| crystal | space group | system | method | remark | result |
|---|---|---|---|---|---|
| Tb$_2$BeGe$_2$ | P4/mbm | - | DFT-r2SCAN | 4f moments left out | magnetic moment per atom 0.0 Bohr magnetons per atom |
| NaSnF3 | Pnma | - | r²SCAN, harmonic | - | softest optical mode frequency at the Γ point (r2SCAN, negative for an unstable mode) -23 cm-1; highest Γ-point phonon frequency without LO-TO splitting (r2SCAN) 451 cm-1; lowest cell-doubling phonon frequency (r2SCAN, negative if imaginary) 25 cm-1; largest imaginary phonon frequency (r2SCAN, given as negative, 0 if none) -23 cm-1; maximum phonon frequency (r2SCAN) 489 cm-1 |
| RaTcO$_3$ | Pm$\bar{3}$m | - | DFT-r2SCAN | - | formation enthalpy -2.3 eV/atom |
| Li$_2$Ti$_3$Pt$_2$CuAl$_3$ | Imm2 | - | B3LYP | - | formation enthalpy -0.8 eV/atom |
| CoGaV3Se8 | R3m | - | DFT-r2SCAN | - | formation enthalpy -0.8 eV/atom |
| SiAs$_5$ | P2/m | gap: HSE06, wavelength: 589, thickness: 500 | an independent-particle absorption spectrum (r²SCAN, shifted to HSE06's gap) | - | theoretical energy of the absorption threshold above the fundamental gap 0.24 eV; refractive index at a wavelength of 589 nm 4.09; birefringence at 589 nm 0.446 |
| InSi$_4$P | C2 | - | DFT-r2SCAN | - | G 40 GPa; E 100 GPa |
| V$_4$WO$_9$ | P$\bar{1}$ | - | r²SCAN+U | - | G 57 GPa; E 147 GPa |
| AcTiO3 | Pnma | - | DFT-r2SCAN | the magnetic order is undecided | maximum magnetic moment on an individual atom 0.60 μB; magnetic polarization J 0.00 T; absolute spin polarisation at the Fermi level 0.00 %; energy advantage of parallel spin alignment over the best alternative arrangement -1 meV per magnetic atom |
| Y$_6$Bi$_5$Te$_7$ | Pmm2 | - | r²SCAN+rVV10 | - | G 25 GPa; E 67 GPa |
| W$_2$Si$_3$O$_{12}$ | P2$_1$3 | - | DFT-r2SCAN | - | crystal density 4.29 g/cc; energy of cohesion 6.38 eV/atom |
| Li$_7$Cu$_3$AlGe$_4$ | P$\bar{4}$3m | - | r²SCAN+rVV10 | - | formation enthalpy -0.3 eV/atom |
| TlAlGe$_2$O$_6$ | I4$_1$/a | - | DFT-r2SCAN | - | cell volume per atom 16 Å³ per atom |
| calcite-type GaBO$_3$ | - | temperature: 300 | DFT-HSE06 | - | κ$_L$,c (300 K, BTE, HSE06) 15.87 W/mK |
| Ag$_3$Ge$_5$As$_6$ | I$\bar{4}$3m | - | DFT-HSE06 | - | magnetic moment per atom 0.0 Bohr magnetons per atom |
| BaNb2O6 | Cm | - | DFT-r2SCAN | - | maximum thickness-extensional electromechanical coupling k_t² 44.7 %; maximum longitudinal piezoelectric stress coefficient 13.15 C/m²; largest thin-film transverse piezoelectric coefficient e31,f 22.18 C/m²; g$_{33}$,max 146.8 mV m/N; largest ratio of the squared effective piezoelectric coefficient e$_{31}$,f to the absolute permittivity 118.6 GPa; d$_h$ 26.6 pC/N |
| LiNi$_3$ | Pm$\bar{3}$m | - | r²SCAN, Reuss's bound at 300 K | - | Reuss bulk modulus K$_R$ at 300 K (r2SCAN) 137.2 GPa |
| CdIn$_2$SnP$_4$ | I$\bar{4}$ | temperature: 300 | Boltzmann equation in r²SCAN+rVV10 | - | isotropically averaged lattice contribution to the thermal conductivity at 300 K (vdW-corrected r2SCAN) 25.0 W/mK; minimum principal component of κ$_{ph}$(300 K) from the BTE at the r²SCAN level 24.00 W/mK; r2SCAN Boltzmann-transport lattice thermal conductivity anisotropy (highest/lowest direction) at 300 K 1.06; average phonon broadening relative to mode frequency at 300 K from the BTE with the r2SCAN functional 0.33 %; proportion of κ$_L$ due to wave-like phonon tunnelling at 300 K (Boltzmann equation, r2SCAN) 0.37 % |
| Hf$_4$V$_2$O$_{13}$ | Ima2 | - | r²SCAN+U | - | theoretical VBM–CBM gap 1.6 eV |
| Hf$_4$Al$_3$SiC$_7$ | P3m1 | - | r²SCAN, from the Fermi surface | - | average plasma frequency ω$_p$ 3.03 eV |
| BaLa3SbSi3O13 | P21 | (10-1) surface | DFT-r2SCAN | - | surface energy γ 1.0 J/m2 |
| Nb$_{12}$RhGe$_3$(312) surface | Fm$\bar{3}$ | - | DFT-r2SCAN | - | WF 3.9 eV |
| Pd$_3$Cu$_2$ | I4/mmm | - | DFT-r2SCAN | - | formation enthalpy -0.1 eV/atom |
| V7WO16 | Fmmm | - | DFT-r2SCAN | - | bulk modulus B 238 GPa |